Calculated properties

Crystal  System  Theory  Remark  Result
hydroxylated m-HfO2(-111) with 2.3 terminal and 2.3 bridging OH groups per nm²  band of the torsion of OH bonded to Hf (the lower in wavenumber of 2 such; one mode per cell) at the reacting site after the step O-H* + HfI4 → O-HfI3* + HI, 1.3 nm² per periodic cell  r2SCAN+rVV10  the product may have lower forms; less sure, as it couples to atoms that were held  proportion of the band due to the named motion 76 %
CHCHCCHCHO(ads) → CHCHCCHCO(ads) + H(ads) on the Cu(111) surface  -  rev-vdW-DF2  this method missed its lab check  activation barrier relative to the adsorbed reactant 0.85 eV
gas-phase reaction MoOCl3 → MoOCl2 + Cl  -  a collision-limit estimate on r2SCAN-D4//PBE0-D3(BJ) with Lindemann falloff  not checked against measurements  log10(k_max / s⁻¹) at 300 °C in 100 Pa N2, with k_max an upper bound on the rate constant -15.8
otherwise hydrogen-terminated Si(110) surface  reaction AsH3(g) → AsH2* + H* (dissociative adsorption; AsH2 goes to the Si atom and H to the Ge atom) at two bonded surface atoms (bare Si and bare Ge), in-plane supercell area 1.25 nm²  HSE06-D3(BJ)//r2SCAN+rVV10 with a ωB97M-V cluster correction  r2SCAN+rVV10 missed its lab check on barriers  forward reaction barrier from the adsorbed state 0.84 eV; ΔETS with reactants at infinite separation as reference -0.03 eV; reverse reaction barrier 2.19 eV